1. free-standing rock-salt (Fm-3m) ZnO(100) slab with 4 cation layers, no adsorbates: r2SCAN+rVV10 (remark: not checked against measurements) mean bond length of O bound to 5 cations (at the surface) 2.13 Å, mean Bader charge of O bound to 5 cations (at the surface) -1.29 e